We ran HSE06 on r²SCAN geometries on an O atom (bonded to 1 In and 3 Zn; 3.95 Å from the defect) at interstitial H (charge -1; as a hydroxyl; nearest metals Zn at 2.4 Å, In at 2.6 Å, In at 2.6 Å, In at 2.9 Å and Zn at 3.2 Å) in low-density a-InGaZnO4 (ρ = 4.75 g/cm³) (remark: such values missed their lab check; a learned potential made the glass; it may ionize in a larger cell; metals trap two of the electrons, and in HSE06 such forms are almost never as stable as charge +1) and found that its nuclear quadrupole coupling constant C_Q of ¹⁷O is 3.99 MHz.